DFT results

TlIn₆O₉F₃ in P1
functional: r2SCAN meta-GGA
calculated least direct gap: 1.39 eV
calculated band gap with spin-orbit coupling: 1.33 eV

CaCu3Zn2V2O12 in Pn-3
functional: r2SCAN meta-GGA
shear modulus: 93 GPa
Young's modulus: 241 GPa

NaGaAlAsTe₂ in Pmm2
functional: r2SCAN+rVV10
formation energy: -0.62 eV per atom

Ti4Co7Si6 in Im-3m
functional: r2SCAN meta-GGA
calculated band gap: 0.00 eV

Li15MnO7N in Pm
functional: HSE06, on the structure from r2SCAN
electronic permittivity: 3.23

Fe2O3 in Ia-3
functional: r2SCAN+U
density: 5.07 g/cm³
energy above competing phases: 39 meV/atom
measured: Fe2O3 (R-3c): density 5.1 g/cm³ (293 K)

V₇Te₁₀ in C2/m
functional: r2SCAN+rVV10
largest atomic moment: 2.39 μB
magnetisation: 0.17 T
size of the spin polarisation at Fermi level: 53 %
lead of parallel spins over the best other order: -77 meV per magnetic atom

Ti₃Pt₂CuInSn₂ in Imm2
functional: r2SCAN meta-GGA
shear modulus: 61 GPa
Young's modulus: 158 GPa

Sc₂Ge₃Cl in Cmcm
functional: r2SCAN+rVV10
density: 5.14 g/cm³
energy above competing phases: 60 meV/atom
cohesive energy: 4.66 eV/atom
states at Fermi level: 0.25 per eV per atom

CeTbSe₃ in Pnma
functional: r2SCAN meta-GGA
remark: 4f moments left out; the magnetic order is undecided
magnetic moment: 0.20 μB per atom

K₄Nb₁₂O₁₉(001) surface in I4/mmm
functional: r2SCAN meta-GGA
surface energy: 0.24 J/m²

GaO in R-3m
functional: DD-r2SCANH with spin-orbit coupling
excess of the least direct gap over the band gap by DD-r2SCANH: 0.04 eV